DFT results

r²SCAN+D3(BJ) gives Na2La2BiCl5 [I4/mmm] a hole conductivity effective mass (directional harmonic mean) of 0.209 mₑ.

TPSS predicts that Ba₃CaO₄ [Cmmm, No. 65] has a hole conductivity effective mass (directional harmonic mean) of 0.939 mₑ.

DFT (PBEsol) gives LuScGe₂O₇ [C2, No. 5] (remark: doubtful) a hole conductivity effective mass (directional harmonic mean) of 2.415 mₑ.

DFT (PBEsol) predicts that MgC2 [P42/mnm] (+0.75% biaxial strain in the (110) plane) (remark: doubtful) has a hole conductivity effective mass (directional harmonic mean) of 1.422 mₑ.

HSE06+D3(BJ) gives C₁₀H₄F₃NO₂S [P2₁/c, No. 14] (at 2 GPa) (remark: doubtful) a hole conductivity effective mass (directional harmonic mean) of 3.930 mₑ.

HSE06+D3 gives C₆Cl₄O₂ [P2₁/c, No. 14] ((001) biaxial strain, ε_∥ = +1.5%, ε_⊥ = 0) (remark: doubtful) a hole conductivity effective mass (directional harmonic mean) of 3.325 mₑ.

DFT (PBEsol) predicts that Be₄Mg₂SeTe₅ [Cm, No. 8] (at 3 GPa) (remark: doubtful) has a hole conductivity effective mass (directional harmonic mean) of 0.377 mₑ.

r²SCAN+D3(BJ) predicts that Zr₂SnS₆ [P-3m1, No. 164] ((0001) biaxial strain, ε_∥ = -3.6%, ε_⊥ = 0) has a hole conductivity effective mass (directional harmonic mean) of 0.392 mₑ, an elastic strain energy of 34.95 meV/atom and a direction-averaged in-plane stress σ_ip (positive for tension) of -7.257 GPa.

hybrid DFT (HSE06) gives K₂AgF₃ [P-3m1, No. 164] (remark: doubtful) a hole conductivity effective mass (directional harmonic mean) of 8.616 mₑ.

DFT (LDA) gives C₁₂O₁₂Ru₄S₄ [I-43m, No. 217] (at 4.5 GPa) a hole conductivity effective mass (directional harmonic mean) of 3.571 mₑ.

DFT (r2SCAN) gives CsGeO₆Br [P312, No. 149] (remark: doubtful: two programs disagree under PBEsol) a hole conductivity effective mass (directional harmonic mean) of 7.831 mₑ.

DFT (PBEsol) gives Bi₂SO₆ [Cmce, No. 64] a hole conductivity effective mass (directional harmonic mean) of 1.202 mₑ and a median energy of optical transitions of 5.781 eV.